First-principles data

uranium bismuth oxide (UBi2O6) (P-3m1), (11-20)-oriented surface, 7.7 Å film by r2SCAN+D4 -> theoretical direct band gap 1.881 eV